First-principles data

## CoAu2Ag (Pmm2), +1.5% biaxial strain in the (001) plane
EAM (force field) results
elastic strain energy: 3.858 meV atom⁻¹
mean biaxial stress (tension positive): 2.628 GPa

## rhombohedral LiBiS2 (#166)
SevenNet-0 (machine-learned potential) results
V/N: 22 Å3/atom